DFT (r2SCAN) predicts that S substituting for P in Cr4GeC2P [P-6m2] (1 in 4) has a near-Fermi-level density of states (DOS, window half-width ≈ 0.4 eV) of 0.600 states/eV per atom, a degree of spin polarisation around E_F of 38.84 %, a total magnetization of the cell of 34.37 Bohr magnetons and a largest atomic spin magnetic moment of 2.248 Bohr magnetons. DFT (r2SCAN) predicts that Co6SiGe2 [P-62m] has a near-Fermi-level density of states (DOS, window half-width ≈ 0.4 eV) of 0.841 states/eV per atom, a degree of spin polarisation around E_F of -70.03 % and a largest atomic spin magnetic moment of 1.395 Bohr magnetons.